Calculated properties

We ran LAK ΔSCF on r²SCAN geometries on the mean line of the regular Ti atoms inside the electrode in a stack of amorphous HfO2 between TiN(001) electrodes (remark: one small model of the interface; the stack has a lower, rebuilt form) and found that its binding energy of the titanium 2p3/2 core level from the Fermi energy, calibrated using one experimental line is 455.05 eV.